Computed values

| Compound | Symmetry | System | Method | Remark | Result |
|---|---|---|---|---|---|
| In₂Zn₂O₅ | P-3m1, no. 164 | using the Sc₂Zn₂O₅ cell parameters | rev-vdW-DF2 | - | elastic constant C13 59.41 GPa; elastic constant C33 117.4 GPa; elastic constant C44 21.71 GPa; Poisson's ratio (Hill average) 0.353 |
| SrNiSeO₆ | P312, no. 149 | - | r²SCAN | - | elastic constant C13 65.28 GPa; elastic constant C33 157.1 GPa; elastic constant C44 49.24 GPa; Poisson's ratio (Hill average) 0.287; longitudinal speed of sound in a polycrystal 6.479 km/s; transverse speed of sound in a polycrystal 3.542 km/s |
| KHBr₂ | R-3m, no. 166 | - | HISS | - | elastic constant C13 8.72 GPa; elastic constant C33 20.52 GPa; elastic constant C44 1.22 GPa; Poisson's ratio (Hill average) 0.412; longitudinal speed of sound in a polycrystal 2.321 km/s; transverse speed of sound in a polycrystal 0.896 km/s |
| TlBiS₂ | R3m, no. 160 | - | GGA-PBEsol | - | elastic constant C13 29.00 GPa; elastic constant C33 68.79 GPa; elastic constant C44 17.84 GPa; Poisson's ratio (Hill average) 0.307; longitudinal speed of sound in a polycrystal 3.014 km/s; transverse speed of sound in a polycrystal 1.591 km/s |
| La₂Rh₄FeSb₃ | P-4m2, no. 115 | using the La₂Rh₄FeAs₃ cell parameters | GGA-PBEsol | - | elastic constant C13 223.5 GPa; elastic constant C33 329.5 GPa; elastic constant C44 69.07 GPa; largest spin moment on one atom 2.650 μB; Poisson's ratio (Hill average) 0.385; longitudinal speed of sound in a polycrystal 5.516 km/s |
| CrNiPd6 | P4/mmm | - | GGA-PBEsol | not the ground state; doubtful | elastic constant C13 165.1 GPa; elastic constant C33 252.7 GPa; elastic constant C44 104.6 GPa; largest spin moment on one atom 2.617 μB; Poisson's ratio (Hill average) 0.332; longitudinal speed of sound in a polycrystal 5.135 km/s |
| CdInAsS | R3m | - | r²SCAN | - | elastic constant C13 36.89 GPa; elastic constant C33 103.1 GPa; elastic constant C44 19.92 GPa; Poisson's ratio (Hill average) 0.324; longitudinal speed of sound in a polycrystal 4.197 km/s; transverse speed of sound in a polycrystal 2.142 km/s |
| YCoC | P4₂/mmc, no. 131 | - | GGA-PBEsol | - | elastic constant C13 87.73 GPa; elastic constant C33 200.0 GPa; elastic constant C44 46.69 GPa; largest spin moment on one atom 0.297 μB; Poisson's ratio (Hill average) 0.316; longitudinal speed of sound in a polycrystal 6.235 km/s |